First-principles data

optB88-vdW//rev-vdW-DF2 run on surface reaction CH2CHCH(CH2)O_ads → CH2CHCHCH2_ads + O_ads on single-crystal Ir(111) (remark: the same calculation in rev-vdW-DF2 missed its lab check) finished: activation energy from the adsorbed reactant = 1.00 eV
r²SCAN+rVV10 + transition-state theory with a kT/h prefactor run on O vacancy near the amorphous HfO2/amorphous SiO2 interface (model 2), 1.2 Å into the amorphous SiO2 from interface 1, total charge 0, reaction: Si-Si + a free H atom → Si• + H-Si, or a bridge of H (remark: one path at one site in one model; not checked against measurements) finished: log10 of the ZPE-corrected reverse rate constant in s⁻¹ at 125 °C = 6.3, log10 of the ZPE-corrected reverse rate constant in s⁻¹ at 400 °C = 9.2